First-principles data

## Sr2AgCu3P4 in P-4m2, neutral Ag interstitial, 30-atom cell
r²SCAN results
density of states N(E) averaged over approximately E_F ± 0.4 eV: 0.309 states/eV per atom

## tetragonal MgCdHg2Se4 in I-42m
PET-OMat-S (machine-learned potential) results
C44: 21.83 GPa
Hill-averaged Poisson ratio: 0.344

## monoclinic MnFe3Ni2 in C2/m
MEAM (force field) results
lowest Γ-point phonon frequency excluding acoustic modes (imaginary reported as negative): 14.37 cm^-1

## orthorhombic ZrTaN3 in Pnma
PBEsol results
volume: 10.5 Å³/atom